Computed values

## R3m InGaZnO4 with 25% of the Ga atoms replaced by Ge (3.1×10²¹ cm⁻³), crystalline, separate Ga and Zn layers, periodic dopants (q = 0), undoped r2SCAN cell, w/o SOC
LAK on r²SCAN geometries results
remark: not checked against measurements
E_F − E_C (undoped host with the same number of electrons in jellium): 1.961 eV

## Sb-substituted 4H-SiC (P63mc, 2.78% of C atoms replaced, dopant density 1.3×10²¹ cm⁻³), neutral dopants periodically arranged on hexagonal sites (4 Si neighbors, symmetry 3m), undoped lattice constants from r2SCAN, SOC omitted
TASK on r²SCAN geometries results
remark: not checked against measurements; another form is close in energy, and other methods may prefer it
E_F − E_C (undoped host with the same number of electrons in jellium): 0.433 eV

## R3m-structured InGaZnO4 with 7.7×10²⁰ Si atoms per cubic centimeter in place of 6.25% of its Ga atoms, crystalline, separate Ga and Zn layers, periodic dopants (q = 0), undoped r2SCAN cell, w/o SOC
r2SCAN meta-GGA results
remark: not checked against measurements
Fermi level relative to the conduction band minimum: 1.000 eV

## Te-substituted GaAs (F-43m, As-site dopant fraction 6.25%, dopant concentration 1.4×10²¹ cm⁻³), periodically doped with neutral impurities, r2SCAN cell parameters from before doping, excluding SOC
LAK on r²SCAN geometries results
remark: not checked against measurements
E_F − E_C (rigid-band approximation, undoped host at the same electron concentration): 0.701 eV
g(E_F) of the undoped host in the rigid-band model at equal electron concentration: 8.1e+21 per eV per cm³

## N-substituted 4H-SiC (P63mc, 2.08% of C atoms replaced, dopant density 1.0×10²¹ cm⁻³), neutral dopants periodically arranged on quasi-cubic sites (4 Si neighbors, symmetry 3m), undoped lattice constants from r2SCAN, SOC omitted
HSE06 on r²SCAN geometries results
remark: not checked against measurements; another form is close in energy, and other methods may prefer it
E_F − E_C (rigid-band approximation, undoped host at the same electron concentration): 0.329 eV
g(E_F) of the undoped host in the rigid-band model at equal electron concentration: 6.5e+21 per eV per cm³

## P6₃mc phase of ZnO with 1.39% of its zinc atoms replaced by silicon (5.9×10²⁰ cm⁻³), periodically doped with neutral impurities, r2SCAN cell parameters from before doping, excluding SOC
r2SCAN meta-GGA results
remark: not checked against measurements
Fermi level relative to the conduction band minimum: 1.216 eV

## ZnO:Ti (P63mc, [Ti] = 1.2×10²¹ cm⁻³, 2.78% of Zn sites), periodically doped with neutral impurities, r2SCAN cell parameters from before doping, excluding SOC
TASK on r²SCAN geometries results
remark: not checked against measurements; dopant states pin the Fermi level, so the carrier count is an estimate
E_F − E_C (rigid-band approximation, undoped host at the same electron concentration): 1.482 eV
g(E_F) of the undoped host in the rigid-band model at equal electron concentration: 2.7e+21 per eV per cm³

## Si3Ge (P-4m2) doped with antimony to 2.5×10²⁰ cm⁻³ (2.08% of the germanium sites), ordered alloy, neutral dopants in a periodic supercell, undoped r2SCAN lattice parameters, without SOC
LAK on r²SCAN geometries results
remark: not checked against measurements; the sampled k-points may miss some valleys
E_F − E_C (undoped host with the same number of electrons in jellium): 0.225 eV

## SnO2 (P42/mnm) with Br on 2.08% of the O sites (1.1×10²¹ cm⁻³), periodic array of neutral dopants, at the undoped r2SCAN lattice, site symmetry m, no spin-orbit coupling
r2SCAN meta-GGA results
remark: not checked against measurements; another form is close in energy, and other methods may prefer it
E_F − E_C (undoped host with the same number of electrons in jellium): 1.297 eV

## hydrogen-doped β-Ga2O3 (C2/m) at a doping level of 6.3×10²⁰ cm⁻³ (1.11% of the oxygen sites), ordered neutral dopants, 3 Ga neighbors (1 tetrahedral), undoped-host lattice (r2SCAN), site sym. m, w/o SOC
LAK on r²SCAN geometries results
remark: not checked against measurements; another form is close in energy, and other methods may prefer it
E_F − E_C (undoped host with the same number of electrons in jellium): 0.820 eV

## Te-doped InP (F-43m, 7.3×10²⁰ cm⁻³, 3.7% of P sites substituted), periodically arranged neutral impurities, cell dimensions from r2SCAN+rVV10 for the undoped crystal, no spin-orbit interaction
LAK on r²SCAN geometries results
remark: not checked against measurements; the sampled k-points may miss some valleys
Fermi level relative to the conduction band minimum: 0.811 eV

## R3m InGaZnO4 with 25% of the Zn atoms replaced by Y (3.1×10²¹ cm⁻³), crystalline, separate Ga and Zn layers, periodic dopants (q = 0), undoped r2SCAN cell, w/o SOC
LAK on r²SCAN geometries results
remark: not checked against measurements
E_F − E_C (undoped host with the same number of electrons in jellium): 1.961 eV

## P-substituted Si3Ge (P-4m2 host, 2.08% P occupancy of the Si sites, 7.5×10²⁰ dopants per cm³), ordered alloy, periodic array of neutral dopants, site beside 4 Si, at the undoped r2SCAN lattice, site symmetry -42m, no spin-orbit coupling
TASK on r²SCAN geometries results
remark: not checked against measurements; another form is close in energy, and other methods may prefer it; the sampled k-points may miss some valleys
Fermi level relative to the conduction band minimum: 0.424 eV

## P-doped SiGe (F-43m, 7.3×10²⁰ cm⁻³, 3.12% of Si sites substituted), ordered alloy, neutral dopants in a periodic supercell, undoped r2SCAN lattice parameters, without SOC
HSE06 on r²SCAN geometries results
remark: not checked against measurements
E_F − E_C (rigid-band approximation, undoped host at the same electron concentration): 0.242 eV
g(E_F) of the undoped host in the rigid-band model at equal electron concentration: 4.8e+21 per eV per cm³

## R3m InGaZnO4 with 2.78% of the O atoms replaced by F (1.4×10²¹ cm⁻³), crystal with Ga and Zn in separate layers, periodic array of neutral dopants, site beside 1 Ga and 3 Zn, at the undoped r2SCAN lattice, site symmetry m, no spin-orbit coupling
HSE06 on r²SCAN geometries results
remark: not checked against measurements; another form is close in energy, and other methods may prefer it
E_F − E_C (rigid-band approximation, undoped host at the same electron concentration): 1.329 eV
g(E_F) of the undoped host in the rigid-band model at equal electron concentration: 2e+21 per eV per cm³

## heavily doped Si (Fd-3m) with Te substituting for 1.56% of the host atoms (7.7×10²⁰ cm⁻³), periodically doped with neutral impurities, r2SCAN cell parameters from before doping, excluding SOC
TASK on r²SCAN geometries results
remark: not checked against measurements
E_F − E_C (undoped host with the same number of electrons in jellium): 0.363 eV